First-principles data

[ωB97M-V//r2SCAN+rVV10] methylated amorphous SiO2 with 2.8 Si-CH3/nm² and 1.4 OH/nm² (model of SiOCH), reaction O-H* + Ru(cymene)(chd) → O-Ru(chd)(cymene·H)* (Ru(cymene)(chd) = (1,3-cyclohexadiene)(p-cymene)ruthenium) at a full inhibitor layer of bis(dimethylamino)dimethylsilane (bound by SiMe2(NMe2)2 + H* → SiC4H12N* + C2H7N; 0.7 per nm²), 1.45 nm² cell (remark: not checked against measurements; one patch of a glass that a learned potential made; the slab may have a lower form): ΔE, separated reactants → adsorbed products = 0.15 eV